First-principles data

formula, space group, system, method, remark, result, expt.
ordered Ba0.5Ca0.5F, C2/m, -, r2SCAN0+SOC, -, volume 26.2 Å³/atom, -
HgMg2O3, P4/nmm, -, DFT-HSE06, -, density of states within about 0.4 eV of the Fermi level 0.038 states/eV per atom, -
KCsTe, F-43m, -, MACE-MPA-0 (machine-learned potential), -, volume 53.3 Å³/atom, -
AgCuTi4Zr2N2, I4/mmm, -, vdW-DF3-opt2, -, volume 14.9 Å³/atom, -
I8Br3Cl, P1, -, r2SCAN+D3(BJ), -, mean electronic relative permittivity 6.405; long-wavelength refractive index (mean over directions) 2.531, -
MgZrRuCu, P4mm, -, DFT-r2SCAN, doubtful, density of states within about 0.2 eV of the Fermi level 0.630 states/eV per atom; mean Fermi velocity 3.488 10⁵ m/s, -
InMgZr2, Cmmm, -, MS0, -, density of states within about 0.2 eV of the Fermi level 0.723 states/eV per atom; mean Fermi velocity 3.636 10⁵ m/s, -
2H-MoTe2, -, -1.5% uniaxial strain parallel to [1-100], TASK, -, theoretical band gap 1.09 eV, "unstrained MoTe2 (2H, P63/mmc): band gap = 1.0 eV (indirect, bulk)"
Pd8VTi, P4/m, -, DFT-r2SCAN, -, density of states within about 0.4 eV of the Fermi level 0.826 states/eV per atom; spin polarisation near the Fermi level 21.29 %; highest zone-centre vibration of the computed cell 207.5 cm⁻¹; energy of mixing from TiPd4 and VPd4 in the I4/m structure -15.55 meV/atom, -
Sc2PBi, P63/mmc, -, DFT-HSE06, -, volume 22.5 Å³/atom, -
Ga2InPd4Sc, P4/mmm, -, DFT-r2SCAN, -, density of states within about 0.2 eV of the Fermi level 0.426 states/eV per atom, -
BaMg2As2O8, R-3, at 1.5 GPa, r2SCAN+D4, -, volume 12.5 Å³/atom, -